Calculated properties

gallium(III) nitride, complex formed by calcium on the gallium site and a nitrogen monovacancy (Ca_Ga–V_N), total spin moment of 1 μB in the +1 charge state and 0 μB in the 0 charge state
functional: HISS
remark: such values missed their lab check
vertical emission energy if radiative (electron capture at charge +1): 1.64 eV
vertical photoionization energy (electron release from charge 0): 3.67 eV
vertical emission energy if radiative (hole capture at charge 0): 0.39 eV
vertical photoionization energy (hole release from charge +1): 2.42 eV

beta-Ga2O3 in C2/m, interstitial C, net spin 0 μB at charge +2 and 1 μB at charge +1
functional: HISS
remark: one charge is never the lowest (negative U); the host also self-traps holes; such values missed their lab check
vertical emission energy if radiative (hole capture at charge +1): 2.83 eV

β-trisilicon tetranitride, rhenium on the silicon site (Re_Si), total spin moment of 1 μB in the -4 charge state and 2 μB in the -5 charge state, with a metastable structure in the -4 charge state
functional: DD-r2SCAN
remark: one charge is never the lowest (negative U); a lower electronic state was found; an unsure charge correction; such values missed their lab check
vertical emission energy if radiative (electron capture at charge -4): 1.37 eV
vertical photoionization energy (electron release from charge -5): 2.64 eV
vertical emission energy if radiative (hole capture at charge -5): 4.31 eV
vertical photoionization energy (hole release from charge -4): 5.58 eV

baddeleyite-type hafnium dioxide, selenium on the oxygen site (Se_O), oxygen site having 3 hafnium neighbours, mean distance 2.08 Å, excess of spin-up over spin-down worth 1 μB at charge +3 and 0 μB at charge +2
functional: HSE06 hybrid DFT
remark: it has rearranged away from the named sites; one charge is never the lowest (negative U); the host also self-traps holes; such energies were too low in their lab check
vertical emission energy if radiative (hole capture at charge +2): 0.16 eV
vertical photoionization energy (hole release from charge +3): 2.32 eV

low quartz (silicon dioxide), potassium in an interstitial position (Kᵢ), total spin moment of 1 μB in the 0 charge state and 0 μB in the -1 charge state, with a metastable structure in the 0 charge state
functional: DD-r2SCAN
remark: one charge is never the lowest (negative U); such values missed their lab check
vertical emission energy if radiative (electron capture at charge 0): 1.14 eV
vertical photoionization energy (electron release from charge -1): 5.93 eV
vertical emission energy if radiative (hole capture at charge -1): 4.65 eV
vertical photoionization energy (hole release from charge 0): 9.44 eV

m-zirconium oxide, ruthenium on the zirconium site (Ru_Zr), total spin moment of 3 μB in the +1 charge state and 2 μB in the 0 charge state
functional: HSE06 hybrid DFT
remark: such energies were too low in their lab check
vertical emission energy if radiative (electron capture at charge +1): 2.53 eV
vertical photoionization energy (electron release from charge 0): 4.20 eV

elemental silicon, complex formed by a lattice vacancy and chlorine in an interstitial position (V_Si–Clᵢ), total spin moment of 0 μB in the +1 charge state and 1 μB in the 0 charge state
functional: HISS
remark: may be a broken-symmetry spin state; such values missed their lab check
vertical emission energy if radiative (electron capture at charge +1): 0.30 eV
vertical photoionization energy (electron release from charge 0): 0.79 eV
vertical emission energy if radiative (hole capture at charge 0): 0.63 eV
vertical photoionization energy (hole release from charge +1): 1.13 eV

ordered Hf₀.₅Zr₀.₅O₂ in #7, tungsten on the hafnium site (W_Hf), total spin moment of 2 μB in the 0 charge state and 3 μB in the -1 charge state
functional: HISS
remark: the host also self-traps holes; such values missed their lab check
vertical emission energy if radiative (hole capture at charge -1): 3.90 eV

4H-carborundum, manganese on the silicon site (Mn_Si), at a hexagonal (h) Si lattice site, total spin moment 2 μB in the +1 charge state and 3 μB in the 0 charge state
functional: HISS
remark: such values missed their lab check
vertical emission energy if radiative (electron capture at charge +1): 2.21 eV
vertical photoionization energy (electron release from charge 0): 2.90 eV
vertical emission energy if radiative (hole capture at charge 0): 0.78 eV
vertical photoionization energy (hole release from charge +1): 1.47 eV

bixbyite In2O3 in Ia-3, Cr on In's site, on the In site with 6 O neighbours at a mean 2.19 Å, net spin 2 μB at charge +1 and 3 μB at charge 0, in a metastable form at charge 0
functional: DD-r2SCAN
remark: such values missed their lab check
vertical emission energy if radiative (electron capture at charge +1): 0.65 eV
vertical photoionization energy (electron release from charge 0): 2.88 eV

alpha-aluminium oxide, carbon in an interstitial position (Cᵢ), total spin moment of 1 μB in the -1 charge state and 0 μB in the -2 charge state
functional: DD-r2SCAN
remark: such values missed their lab check
vertical emission energy if radiative (electron capture at charge -1): 1.29 eV
vertical photoionization energy (electron release from charge -2): 5.33 eV
vertical emission energy if radiative (hole capture at charge -2): 4.82 eV
vertical photoionization energy (hole release from charge -1): 8.86 eV

carbon in #227, molybdenum substitutional (Mo_C), total spin moment of 2 μB in the 0 charge state and 1 μB in the -1 charge state
functional: HSE06 hybrid DFT
remark: such energies were too low in their lab check
vertical emission energy if radiative (electron capture at charge 0): 1.23 eV
vertical photoionization energy (electron release from charge -1): 1.29 eV
vertical emission energy if radiative (hole capture at charge -1): 4.01 eV
vertical photoionization energy (hole release from charge 0): 4.06 eV